{"formula": "CuPt-ordered GaP0.5As0.5", "case": "(11-20) in-plane biaxial strain of -0.75%", "xc": "GGA-PBE", "mean atomic volume [A^3/atom]": 22}